N on O's site with added F near the interface of amorphous SiO₂ on amorphous InGaZnO₄ (model 2), 6.4 Å into the a-InGaZnO₄ from interface 1 by TASK (remark: one site in one model; a metastable level in HSE06; the glass itself may hold the carrier; includes a wider rearrangement of the stack; its depth differs with its charge; the same calculation in HSE06 missed its lab check) => 0/-1 trap level above the valence band edge of amorphous InGaZnO₄ 0.88 eV
an O vacancy with added NH near the interface of amorphous Al2O3 on amorphous InGaZnO4, 1.5 Å into the amorphous InGaZnO4 from interface 1 by DFT-r2SCAN (remark: one site in one model; the glass itself may hold the carrier; the passivant doesn't stay bonded at the defect; includes a wider rearrangement of the stack; the same calculation in HSE06 missed its lab check) => +4/+2 trap level above the valence band edge of amorphous InGaZnO₄ 0.35 eV